Calculated properties

When the CN⁺ + Br + 2e⁻ channel in electron ionization of gaseous BrCN (parent molecule: cyanogen bromide) is calculated with CCSD(T)//ωB97X-D3(BJ), the 0 K thermochemical threshold energy is 17.70 eV.
We ran harmonic transition-state theory on RPBE//rev-vdW-DF2 on the reaction Al(C2H5)3* → Al(C2H5)2* + C2H5* on Al/Ni-terminated NiAl(110) precovered with 6.4 CO per nm² (A = 0.94 nm²) (remark: the saddle has no imaginary mode on a rigid slab; may be too fast, as any rise to the separated fragments isn't counted) and found that its log10(sr) at 300 °C, with sr the reactive sticking coefficient without blocking by the layer is -25.2.
We ran r²SCAN+rVV10 on the Ru(0001)/w-GaN(0001)/Ru(0001) junction in short circuit (8 cation planes thick, hcp Ru strained to fit the film, abrupt single-domain model, at the interface that the polarization points toward) (remark: not checked against measurements; the film reconstructed here) and found that its interlayer spacing between the last cation layer of the film and the first electrode layer is 2.41 Å, its buckling of the first electrode layer is 0.08 Å, its Bader charge summed over the near half of the electrode, per interface area is -1.44 e/nm², its mean N Bader charge (outermost N sites of the film) is -1.56 e and its maximum vertical offset Δz of the film's N from its outermost cations (positive toward the electrode) is -0.68 Å.
When kingstonite (Rh3S4) (C2/m) (r2SCAN-relaxed structure, c < a < b) is calculated with r²SCAN with spin–orbit coupling, the ρλ product (constant mean free path, from the direction-averaged conductivity) is 65.6 ×10⁻¹⁶ Ω m².
When MoSi2 (I4/mmm) (C11b structure, in compression along [110], other stresses relaxed) is calculated with DFT-r2SCAN (remark: past the first instability in r2SCAN), the Si–Si bond length (most elongated bond, 16% compressive strain) is 2.811 Å, the Si–Si bond length (most elongated bond, 18% compressive strain) is 2.890 Å, the Si–Si bond length (most elongated bond, 19% compressive strain) is 2.935 Å and the Si–Si bond length (most elongated bond, 20% compressive strain) is 3.001 Å.
We ran scalar-relativistic ωB97M-V on an isolated neutral Ni–Tl atom pair (lowest potential curve found, separated-atom asymptote set to zero) (remark: not checked against measurements) and found that its interaction energy ΔE_int at 0.8 Å is 479.7 eV and its interaction energy ΔE_int at 0.9 Å is 295.1 eV.
When a step running parallel to [011] on Al-terminated (100) terraces of cubic Al1 Ru1 (Pm-3m) (from the stepped (3 -1 1) surface with 6.3 Å wide terraces, stoichiometric unreconstructed steps one layer high, edge termination most favoured by PBEsol at the middle of the chemical potential range, with 6-coordinate Al as its most undercoordinated atom) is calculated with r²SCAN+rVV10 on rescaled PBEsol geometries (remark: such dipoles came out smaller than the few measured ones), the step dipole moment per repeat unit (positive when it reduces the work function) is -0.746 D.
We ran ωB97X-D3(BJ) on gaseous BCl2(AsH3)⁺ (singlet, cation of: (arsine)dichloroboron) and found that its zero-point energy EZP is 0.880 eV, its minimum harmonic frequency ω_min is 3 cm^-1 and its maximum harmonic vibrational wavenumber is 2416 cm^-1.
We ran HSE06 + Boltzmann transport with a constant mean free path on D022 Al3Ta (r2SCAN-relaxed structure) (remark: not checked against measurements) and found that its orbital MR (B ⊥ I, Bλ = 100 T nm, three-axis average) is 2.0 %, its orbital MR (B ⊥ I, Bλ = 1000 T nm, three-axis average) is 70 %, its longitudinal orbital magnetoresistance Δρ/ρ at Bℓ = 100 T nm, averaged over three axes is 0.45 % and its longitudinal orbital magnetoresistance Δρ/ρ at Bℓ = 1000 T nm, averaged over three axes is 5.9 %.
We ran r²SCAN-D4//ωB97X-D3(BJ) on gaseous RhF(CO)3 (name: tricarbonylfluororhodium) (remark: not checked against measurements) and found that its vertical IP is 9.32 eV, its IP_ad is 9.24 eV, its EA_vert is 1.20 eV, its AEA is 1.63 eV and its vertical electron detachment energy of the anion is 2.23 eV.
When an O atom (bonded to 3 In and 1 Zn; 2.98 Å from the defect) at interstitial H (charge +1; as a hydroxyl; nearest metals In at 2.5 Å, In at 2.6 Å, In at 2.7 Å, In at 2.7 Å and In at 3.0 Å) in amorphous In-Ga-Zn oxide (In:Ga:Zn = 5:1:3) is calculated with DFT-r2SCAN (remark: such values missed their lab check; a learned potential made the glass), the ¹⁷O quadrupolar coupling constant C_Q is -2.34 MHz and the electric-field-gradient (EFG) asymmetry η is 0.66.
We ran RPBE + dilute-defect thermodynamics on a vacancy on the molybdenum sublattice (V(Mo)) in rhombohedral Al5 Mo1 (R-3c) (remark: the same calculation in r2SCAN missed its lab check on diffusion in compounds) and found that its effective formation energy at 300 °C in the stoichiometric crystal is 1.00 eV, its apparent defect formation energy at 300 °C, 0.2 at.% excess Al is 0.35 eV and its apparent defect formation energy at 300 °C, 0.2 at.% excess Mo is 2.84 eV.